1. Ti2PdN (space group R-3m): MACE-MPA-0 (machine-learned potential) G_VRH 63.62 GPa, VRH Young's modulus 167.5 GPa, elastic constant C11 242.7 GPa, elastic constant C12 75.98 GPa, elastic constant C13 107.1 GPa, elastic constant C33 323.7 GPa
2. LaScNi2Si2(11-20) surface (space group P-3m1), 8.2 Å thick layer: HSE (remark: doubtful: it includes the strain energy of another functional's geometry) E_surf 1.61 J/m2
3. SrBeAsH (space group P4/nmm), neutral H interstitial, 32-atom cell, from the pure elements: HSE (remark: doubtful: it includes the strain energy of another functional's geometry) formation enthalpy 1.87 eV
4. BeZn3S2Se2(11-20) surface (space group R3m), 3.8 Å thick layer: GGA-PBEsol calculated band-gap energy 2.98 eV
5. Ba2Mg3AlGe4 (space group P-4m2): r²SCAN DOS near EF (about ±0.4 eV) 0.176 states/eV per atom
6. IrAgCu6 (space group P4/mmm), neutral copper monovacancy (next to 2 Ag, 8 Cu and 2 Ir), 32-atom supercell: r²SCAN mean radial shift ⟨Δr⟩ of the defect's first neighbours (negative if inward) -0.019 angstrom, maximum host-atom displacement Δr_max 0.111 angstrom
7. HNiOCl (space group P63mc): r2SCAN+rVV10 max. atomic spin moment ms 1.654 μ_B
8. Sc3MnN (space group R-3c): HSE DOS near EF (about ±0.4 eV) 0.431 states/eV per atom, degree of spin polarisation around EF -42.47 %, max. atomic spin moment ms 4.351 μ_B